First-principles data

According to HSE, MnCu₂Zn₆(010) (C2/m, No. 12) (d_slab = 3.8 Å) (remark: not the ground state; doubtful) has a spin polarization P close to the Fermi level of -9.11 %.

At the HSE level, Pb substituting for Ta (next to 6 C) in TaNbCN (P3m1) (1 in 12) shows a substitution energy of 8.94 eV.

According to vdW-DF-cx, the (11-20) surface of Ta2NbWC3 (R3m) (7.7 Å film) has a work function φ of 3.73 eV.

According to SevenNet-l3i5 (machine-learned potential), Hg at the Ag position in tetragonal silver thiogallate (1 in every 8 substituted) has a substitution energy of 0.44 eV.

According to r²SCAN, Mn₄Co₃Ni(100) (I4/mmm, No. 139) (d_slab = 8.0 Å) has a γ_surf of 2.35 J m⁻².

At the optB88-vdW level, Nb₂Mo₃S₇Se₃ (Cm, No. 8) (remark: doubtful: it includes the strain energy of another functional's geometry) shows an E_form of -1.02 eV/atom.

At the BEEF-vdW level, CuGeAsSe(112̄0) (R3m, No. 160) (d_slab = 3.9 Å) shows a valence band maximum below the vacuum level of 5.40 eV.

According to optB88-vdW, Sb substituting for Ta in TaS2 (R-3m) (1 in 8) (remark: doubtful: it includes the strain energy of another functional's geometry) has a substitution energy of 3.51 eV.

At the r²SCAN level, the (110) surface of Ir2ZnAl (Fm-3m) (8.5 Å film) shows an average DOS within approximately ±0.2 eV of the Fermi level of 0.469 states/eV per atom.

At the r²SCAN level, RuO2 (P42/mnm) shows a unit-cell parameter a of 4.480 Å and a c-axis length of 3.106 Å. When it is measured, a = 4.51, c = 3.11 Å (tetragonal).

At the PET-MAD-S 1.6 (machine-learned potential) level, ScTiRu6B (F-43m) shows a volume per atom of 13.8 Å^3/atom.

According to r²SCAN, Ga at the Si position in Ag₂ZnSiS₄ (Pmn2₁, No. 31) (1 in every 4 substituted) has a unit-cell parameter a of 7.330 Å, a b of 7.061 Å, a c-axis length of 6.464 Å, a mean dopant–neighbour distance over the 4 closest atoms of 2.274 Å and a volume change per atom of 0.657 %.